| formula | symmetry | system | theory | calculated energy gap [eV] |
|---|---|---|---|---|
| ZnHgS2 | Pna2_1 | under biaxial strain of -1% in the (001) plane | DD-r2SCANH | 1.98 |
| Sr4SeTe3 | Cmmm | - | PBEsol | 1.55 |
| Co4P4SeS3 | R3 | under biaxial strain of +2.4% in the (10-10) plane | mBEEF | 1.23 |
| In2ICl | C2/m | - | PBEsol | 0.00 |
| In2Ga3As4Bi | I-4m2 | - | HSE06 | 0.00 |
| Ga3CuP2S2 | P-4m2 | - | HSE06 | 1.85 |
| Ga2Al3P3As2 | R3m | -0.5% biaxial strain in the (0001) plane | r2SCAN | 1.52 |
| AlGa5N6 | Cmmm | - | r2SCAN+D3(BJ)-ATM | 1.32 |